DFT results

1. LaAgSb$_{2}$ (P4/nmm, #129): r²SCAN lowest energy change on exchanging the positions of two dissimilar atoms 2.31 eV
2. ordered Mg$_{0.5}$Cd$_{0.5}$Te$_{0.75}$Se$_{0.25}$ (P$\bar{4}$m2, #115): r²SCAN shear modulus of elasticity 15 GPa, Young's modulus of elasticity 39 GPa
3. Ir$_{2}$MnGa (Fm$\bar{3}$m, #225): r²SCAN shear modulus of elasticity 94 GPa, Young's modulus of elasticity 248 GPa
4. Ta$_{4}$Tc (I4/m, #87): r²SCAN (remark: 61% if the elements aren't told apart) area fraction of the dominant facet family in the Wulff shape 35 %